Calculated properties

Ti2O3 (space group Immm), P substituting for O (site 1 of 2), 1 in 27 by GGA-PBEsol => substitutional energy 5.9 eV
orthorhombic Cu2GeSe3 (space group Imm2), Mn substituting for Cu, 1 in 10 by r²SCAN => electronic DOS in a window of about ±0.4 eV centered on the Fermi energy 0.167 states/eV per atom, electron spin polarization in an energy window around E_F 0.79 %, total magnetization of the cell 4.825 μ_B, largest local magnetic moment (spin contribution) 4.345 μ_B
trigonal MnHfSb2(10-10) slab (space group P-3m1), 6.9 Å film by HSE12 (remark: doubtful: it includes the strain energy of another functional's geometry) => surface energy γ 0.9 J/m2
TiSnS2Se2 (space group P3m1), Sb substituting for Se (site 3 of 4), 1 in 16 by r2SCAN+D3(BJ) (remark: doubtful) => substitutional energy 1.6 eV